Computed values

ZnBeTe2 (P-4m2, No. 115) (temperature: 300, grain: 20) was studied in r²SCAN, where its lattice thermal conductivity along the most conductive direction at 300 K (BTE, r2SCAN) equals 21.29 W/m·K, its isotopically pure average lattice thermal conductivity at 300 K (r2SCAN, BTE) equals 22.03 W/m·K, its four-phonon scattering rate of heat-carrying phonons normalized to their total rate at 300 K (Boltzmann equation, r2SCAN functional) equals 10.9 %, its r2SCAN BTE mean free path Λ50 at 50% thermal conductivity accumulation at 300 K equals 109.6 nm, its BTE-calculated LTC along the a axis at 300 K using r2SCAN equals 21.29 W/m·K and its BTE-calculated b-direction phonon thermal conductivity κph at 300 K in r2SCAN equals 21.29 W/m·K.